| Compound | Space group | lab value | Functional | Result |
|---|---|---|---|---|
| monoclinic Hf1 O4 Ti1 | P2/c | Hf1 O4 Ti1 (Pbcn): density 7.21 g/cm³ | r2SCAN+rVV10 | density 7.74 g/cm³; energy above competing phases 8 meV/atom; cohesive energy 7.45 eV/atom |
| K4ZnPF3 | P63/mmc | - | r2SCAN+rVV10 | density 2.80 g/cm³; energy above competing phases 19 meV/atom; cohesive energy 3.44 eV/atom |
| tetragonal Br1 O1 Y1 | P4/nmm | - | optB86b-vdW | density 5.14 g/cm³; energy above competing phases -100 meV/atom |
| monoclinic B1 F1 O2 Pb1 | P2$_1$ | - | DFT-r2SCAN | density 6.14 g/cm³; energy above competing phases 53 meV/atom; cohesive energy 5.42 eV/atom |
| hexagonal Ge1 Nb1 Tc2 | P6$_3$/mmc | - | DFT-r2SCAN | density 9.29 g/cm³; energy above competing phases 270 meV/atom; cohesive energy 5.77 eV/atom; states at Fermi level 0.79 per eV per atom |
| orthorhombic F1 O3 Sr1 V1 | Pnma | - | DFT-r2SCAN | density 4.45 g/cm³; energy above competing phases 17 meV/atom; cohesive energy 5.81 eV/atom |
| tetragonal Ag1 Ba1 O2 | P4/mmm | - | r2SCAN+rVV10 | density 6.99 g/cm³; energy above competing phases -19 meV/atom; cohesive energy 4.45 eV/atom; states at Fermi level 0.15 per eV per atom |
| rhombohedral K1 Pd3 S2 Zn1 | R$\bar{3}$m | - | DFT-PBE | density 4.80 g/cm³; energy above competing phases 122 meV/atom; cohesive energy 3.28 eV/atom; states at Fermi level 0.28 per eV per atom |